First-principles data

We ran binary-encounter-Bethe (BEB) theory on Hartree-Fock orbitals with an ωB97M-V threshold on gaseous ZrCl4(OMe2) (name: tetrachloro(dimethyl ether)zirconium) (remark: not checked against measurements; Hartree-Fock's electronic state may differ from DFT's) and found that its total ionization cross section at an incident electron energy of 100 eV is 21.8 Å², its total ionization cross section at an incident electron energy of 200 eV is 17.3 Å², its total ionization cross section at an incident electron energy of 500 eV is 10.2 Å² and its total ionization cross section at an incident electron energy of 1000 eV is 6.15 Å².